Simulation summary

compound, space group, system, method, remark, result
fluorite-type PtSn2, Fm-3m, "Ti-on-Sn substitution, 1/16 substitution", PBEsol+DMFT, -, long-time d-shell moment in the paramagnet (maximum over sites) 0.163 Bohr magnetons; maximum instantaneous local moment of a d shell 1.607 Bohr magnetons
nickel tantalate, P4_2/mnm, "Mn-on-Ni substitution, 1/4 substitution", PBEsol+DMFT, -, long-time d-shell moment in the paramagnet (maximum over sites) 4.782 Bohr magnetons; maximum instantaneous local moment of a d shell 4.805 Bohr magnetons
vanadium(III) sulfide(11-20) surface, R-3c, thickness t = 5.6 Å, PBEsol+DMFT, -, long-time d-shell moment in the paramagnet (maximum over sites) 0.905 Bohr magnetons; maximum instantaneous local moment of a d shell 2.016 Bohr magnetons; quasiparticle mass enhancement 1.910
intermetallic HfTaNb(11-20) surface, P3m1, thickness t = 4.7 Å, PBEsol+DMFT, -, long-time d-shell moment in the paramagnet (maximum over sites) 0.160 Bohr magnetons; maximum instantaneous local moment of a d shell 1.756 Bohr magnetons; quasiparticle mass enhancement 1.049
melilite-type Ge2MnO7Sr2, -, -, PBEsol+DMFT, -, long-time d-shell moment in the paramagnet (maximum over sites) 4.831 Bohr magnetons; maximum instantaneous local moment of a d shell 4.848 Bohr magnetons
intermetallic Fe5Co7, P3m1, -, PBEsol+DMFT, -, long-time d-shell moment in the paramagnet (maximum over sites) 1.226 Bohr magnetons; maximum instantaneous local moment of a d shell 2.159 Bohr magnetons
KRhSe2 (potassium rhodium selenide), R3m, -, PBEsol+DMFT, -, long-time d-shell moment in the paramagnet (maximum over sites) 0.046 Bohr magnetons; maximum instantaneous local moment of a d shell 1.164 Bohr magnetons
intermetallic Fe15Co, Pm-3m, -, PBEsol+DMFT, -, long-time d-shell moment in the paramagnet (maximum over sites) 2.020 Bohr magnetons; maximum instantaneous local moment of a d shell 2.469 Bohr magnetons
Na3FeSiCO7, P21/m, -, PBEsol+DMFT, not the ground state, long-time d-shell moment in the paramagnet (maximum over sites) 4.732 Bohr magnetons; maximum instantaneous local moment of a d shell 4.756 Bohr magnetons
Ta2W2S7Te, P1, "V substituting for Ta (4-fold site), 1 in 4", PBEsol+DMFT, -, long-time d-shell moment in the paramagnet (maximum over sites) 0.671 Bohr magnetons; maximum instantaneous local moment of a d shell 1.915 Bohr magnetons
Ba2LaRuO6, R-3, -, PBEsol+DMFT, not the ground state, long-time d-shell moment in the paramagnet (maximum over sites) 2.404 Bohr magnetons; maximum instantaneous local moment of a d shell 2.715 Bohr magnetons
FeAl2, Fd-3m, "Ga substituting for Al (14-fold site), 1 in 16", PBEsol+DMFT, -, long-time d-shell moment in the paramagnet (maximum over sites) 0.357 Bohr magnetons; maximum instantaneous local moment of a d shell 1.699 Bohr magnetons
intermetallic FePt2Ni, P4/mmm, "Ge-on-Fe substitution, 1/8 substitution", PBEsol+DMFT, -, long-time d-shell moment in the paramagnet (maximum over sites) 2.869 Bohr magnetons; maximum instantaneous local moment of a d shell 3.021 Bohr magnetons
Ba3CrN3, P63/m, "(0001) surface, 8.1 Å film", PBEsol+DMFT, -, long-time d-shell moment in the paramagnet (maximum over sites) 0.156 Bohr magnetons; maximum instantaneous local moment of a d shell 1.677 Bohr magnetons; quasiparticle mass enhancement 1.024
MnFeSi2 (manganese iron silicide), P2_1, "(100) facet, thickness t = 13.3 Å", PBEsol+DMFT, -, long-time d-shell moment in the paramagnet (maximum over sites) 2.821 Bohr magnetons; maximum instantaneous local moment of a d shell 3.106 Bohr magnetons
Ag2InNiF8, P2/m, -, PBEsol+DMFT, -, long-time d-shell moment in the paramagnet (maximum over sites) 1.898 Bohr magnetons; maximum instantaneous local moment of a d shell 1.925 Bohr magnetons
Pd2CuAs (palladium copper arsenide), Fm-3m, "neutral antisite Cu on the As sublattice, supercell of 32 atoms", PBEsol+DMFT, -, long-time d-shell moment in the paramagnet (maximum over sites) 0.019 Bohr magnetons; maximum instantaneous local moment of a d shell 0.711 Bohr magnetons
GeNiO4Zn, Cmcm, -, PBEsol+DMFT, not the ground state, long-time d-shell moment in the paramagnet (maximum over sites) 1.885 Bohr magnetons; maximum instantaneous local moment of a d shell 1.915 Bohr magnetons
intermetallic Fe2Al, P-3m1, -, PBEsol+DMFT, -, long-time d-shell moment in the paramagnet (maximum over sites) 1.570 Bohr magnetons; maximum instantaneous local moment of a d shell 2.192 Bohr magnetons
chromium gallium carbide MAX phase, P6_3/mmc, "O-on-C substitution, 1/8 substitution", PBEsol+DMFT, -, long-time d-shell moment in the paramagnet (maximum over sites) 1.844 Bohr magnetons; maximum instantaneous local moment of a d shell 2.630 Bohr magnetons
PrTiGe, P4/nmm, "(100) surface, 8.0 Å film", PBEsol+DMFT, -, long-time d-shell moment in the paramagnet (maximum over sites) 0.430 Bohr magnetons; maximum instantaneous local moment of a d shell 1.701 Bohr magnetons; quasiparticle mass enhancement 1.253
intermetallic FeCo5, Cmmm, -, PBEsol+DMFT, -, long-time d-shell moment in the paramagnet (maximum over sites) 2.025 Bohr magnetons; maximum instantaneous local moment of a d shell 2.495 Bohr magnetons
Br2ClCr, C2/m, "two-dimensional (2D) nanosheet, 1-layer", PBEsol+DMFT, -, long-time d-shell moment in the paramagnet (maximum over sites) 3.116 Bohr magnetons; maximum instantaneous local moment of a d shell 3.287 Bohr magnetons
NaNiAsO4, P-1, "neutral O vacancy (3-fold site), 42-atom cell", PBEsol+DMFT, -, long-time d-shell moment in the paramagnet (maximum over sites) 1.877 Bohr magnetons; maximum instantaneous local moment of a d shell 1.911 Bohr magnetons